Hf2CN (R-3m), substitutional Ti impurity at the Hf site (TiHf), 7.14% Ti substitution by PBEsol -> density of states within about 0.4 eV of the Fermi level 0.233 states/eV per atom
Ta3Ge2Si4 (C2), neutral Ge-on-Si antisite defect (GeSi) (next to 2 Ge, 7 Si and 5 Ta), 27-atom simulation cell by PBE -> mean outward shift of the defect site's first shell of neighbours 0.016 Å, largest shift of a host atom 0.035 Å
rock-salt RbBr (Fm-3m), (110) surface, 4.8 Å film by SevenNet-l3i5 (machine-learned potential) -> surface energy 0.14 J/m2
yttrium manganese arsenide YMnAs2 (P4/nmm), (100) face, film 3.9 angstroms in thickness by PBE -> mean distance to the nearest neighbour 2.523 Å, distance between the film's outermost nuclei 2.834 Å, shortest distance between two atoms 2.360 Å
titanium tungsten aluminum carbide TiWAlC (P-3m1), neutral W vacancy defect (VW), 32-atom simulation cell by PBE -> density of states within about 0.4 eV of the Fermi level 0.323 states/eV per atom
ordered AlP0.5Sb0.5 (R3m) by HSE06@PBE -> calculated widest gap near the Fermi level 1.074 eV, calculated gap between filled and empty levels 1.074 eV
ordered GaSe0.5S0.5 (R3m), 2D sheet, 3 layers thick by HSE06@PBE -> calculated band gap 2.13 eV
Al4PAs2Sb (010) surface (Cm), film 10.2 angstroms in thickness by HSE06 -> ionization potential 5.67 eV
face-centered cubic platinum, neutral lattice vacancy (VPt), 27-atom simulation cell by PBE -> mean outward shift of the defect site's first shell of neighbours -0.062 Å, largest shift of a host atom 0.062 Å
L11 PtCo (11-20) surface (R-3m), film 8.0 angstroms in thickness by PBEsol -> surface energy 2.40 J/m2
polar orthorhombic zirconia (100) surface, film 5.3 angstroms in thickness by PBE -> electron affinity 3.43 eV [experiment: ZrO2 (phase not stated): electron affinity = 2.5 eV]
BeGePAs (R3m), (11-20) surface, 3.8 Å film by PBE -> electron affinity 4.37 eV
chalcopyrite CuGaS2 (I-42d), neutral Cu vacancy, 32-atom cell, from the pure elements by r2SCAN -> formation energy 0.89 eV
WHfMo2Se8 (Pmm2) by MACE-MPA-0 (machine-learned potential) (remark: doubtful: it includes the strain energy of another functional's geometry) -> formation energy -0.70 eV/atom
NiZnSe2 (R-3m), In substituting for Zn, under -1.6% of biaxial strain in the (0001) plane ({111} on the underlying cubic axes), 1 in 7 by PBE -> density of states within about 0.4 eV of the Fermi level 0.595 states/eV per atom
molybdenum aluminum sulfide Mo4AlS8 (I-4m2), substitutional Sb impurity at the S site (SbS) (3-fold site), substitution level 1/16 by PET-OMat-S (machine-learned potential) -> substitution energy 2.51 eV
intermetallic Nb2RuPt (P4/mmm) by r2SCAN -> lattice constant a 2.881 Å, lattice constant c 7.717 Å, density 12.49 g/cm³, mean distance to the nearest neighbour 2.767 Å, shortest distance between two atoms 2.729 Å
ordered Sn0.2Si0.8C (I-4m2), neutral C vacancy defect (VC) (site 1 of 3), 50-atom simulation cell by r2SCAN -> net spin moment of the cell 2 μB, largest spin moment on one atom 0.072 μB
intermetallic Mg2ZnPd (110) surface (Fm-3m), film 4.6 angstroms in thickness by PBE -> work function 3.67 eV
cubic cesium silver bismuth iodide by PET-OMAD-S (machine-learned potential) -> volume 42.5 Å³/atom
Hf4PtS8Se2 (Cm), sheet, 1 layer by r2SCAN+D3(BJ)-ATM -> ionization potential 6.13 eV
intermetallic Pt2CuAl (P4/mmm) by LDA -> density of states within about 0.4 eV of the Fermi level 0.204 states/eV per atom
aluminum phosphide (R-3m) by PBEsol -> volume 21.0 Å³/atom
Ru2FePb (Fm-3m), (110) surface, 8.8 Å film by PBEsol -> work function 4.49 eV